Computed values

Fe2AlB2 MAB phase(100) surface, 5.8 Å thick by PBEsol => surface energy σ 3.29 J/m²
CuAlTe2(11-20) surface (R-3m), 7.9 Å thick by PBEsol => surface energy σ 0.43 J/m²
B2 PtAl(110) surface (Pm-3m), 17.3 Å thick by SevenNet-l3i5 (machine-learned potential) => surface energy σ 0.83 J/m²
NbWMo2(010) surface (Cmm2), 4.5 Å thick by PBE => surface energy σ 2.69 J/m²
orthorhombic NiGe(100) surface (Pnma), 5.3 Å thick by PET-OMat-S (machine-learned potential) => surface energy σ 1.52 J/m²
MnP-type PtGe (Pnma), (100) surface, 8.6 Å film by PBE (remark: doubtful: it includes the strain energy of another functional's geometry) => surface energy σ 1.23 J/m²
Sc2InN3(100) surface (C2/m), 20.4 Å thick by LDA (remark: doubtful: it includes the strain energy of another functional's geometry) => surface energy σ 1.24 J/m²
Ru2Ni (P-3m1), (11-20) surface, 6.6 Å film by AM05 => surface energy σ 3.10 J/m²
Ru2Al3(001) surface (I4/mmm), 14.3 Å thick by MACE-MPA-0 (machine-learned potential) => surface energy σ 1.45 J/m²
rocksalt SiC(001) surface, 8.1 Å thick by PET-OMat-S (machine-learned potential) => surface energy σ 1.21 J/m² [measured: SiC (phase not stated): mean surface energy = 2.8 J/m² (ceramic)]
IrPtGeSi(100) surface (Pmn21), 7.2 Å thick by PBEsol => surface energy σ 1.91 J/m²
Ga3PAs2 (Imm2), (100) surface, 6.0 Å film by revPBE (remark: doubtful: it includes the strain energy of another functional's geometry) => surface energy σ 0.59 J/m²
PtCuAl4(11-20) surface (R-3m), 4.1 Å thick by r2SCAN+SOC (remark: doubtful: it includes the strain energy of another functional's geometry) => surface energy σ 1.47 J/m²
In2PAs(11-20) surface (R3m), 10.6 Å thick by PBEsol => surface energy σ 0.60 J/m²
InGaNAs (P3m1), (11-20) surface, 7.5 Å film by PBE+D3(BJ) (remark: doubtful: it includes the strain energy of another functional's geometry) => surface energy σ 0.77 J/m²
Pd2Ni5(100) surface (C2/m), 4.2 Å thick by LDA => surface energy σ 2.47 J/m²